Simulation summary

compound  space group  functional  result
monoclinic rubidium lead yttrium oxide RbPbYO$_3$  P2$_1$/m  r²SCAN+rVV10  field gradient Vzz (Y) 9.72 ×10²¹ V/m²; field gradient's asymmetry (Y) 0.08
monoclinic strontium gold oxide Sr$_6$Au$_2$O  P2$_1$/c  DFT (r2SCAN)  field gradient Vzz (O) 1.50 ×10²¹ V/m²; field gradient's asymmetry (O) 0.93; quadrupole coupling size (O) 0.930 MHz; highest NQR line (O) 0.249 MHz
trigonal calcium lead chloride Ca$_2$PbCl$_6$  P$\bar{3}$1m  r²SCAN+rVV10  field gradient Vzz (Ca) 0.52 ×10²¹ V/m²; field gradient's asymmetry (Ca) 0.00; quadrupole coupling size (Ca) 0.508 MHz; highest NQR line (Ca) 0.109 MHz; field gradient Vzz (Pb) 2.40 ×10²¹ V/m²; field gradient's asymmetry (Pb) 0.00
trigonal copper tin arsenide CuSnAs  P3m1  DFT (r2SCAN)  field gradient Vzz (As) 7.92 ×10²¹ V/m²; field gradient's asymmetry (As) 0.00; quadrupole coupling size (As) 59.5 MHz; highest NQR line (As) 29.8 MHz
monoclinic C$_{13}$H$_{11}$CuNO$_4$  Cc  r²SCAN+rVV10  field gradient Vzz (N) -4.19 ×10²¹ V/m²; field gradient's asymmetry (N) 0.75; quadrupole coupling size (N) 2.07 MHz; highest NQR line (N) 1.94 MHz; field gradient Vzz (Cu) -6.79 ×10²¹ V/m²; field gradient's asymmetry (Cu) 0.34
Mg6RhGa12  R-3  DFT (r2SCAN)  field gradient Vzz (Mg) -0.59 ×10²¹ V/m²; field gradient's asymmetry (Mg) 0.96; quadrupole coupling size (Mg) 2.83 MHz; highest NQR line (Mg) 0.754 MHz; field gradient Vzz (Rh) 0.95 ×10²¹ V/m²; field gradient's asymmetry (Rh) 0.00
monoclinic cobalt iron selenide Co$_3$FeSe$_4$  Cm  DFT (r2SCAN)  field gradient Vzz (Fe) -2.25 ×10²¹ V/m²; field gradient's asymmetry (Fe) 0.41
monoclinic Zr$_3$GaAl$_3$ intermetallic  C2/m  DFT (r2SCAN)  field gradient Vzz (Ga) 5.68 ×10²¹ V/m²; field gradient's asymmetry (Ga) 0.04; quadrupole coupling size (Ga) 23.5 MHz; highest NQR line (Ga) 11.7 MHz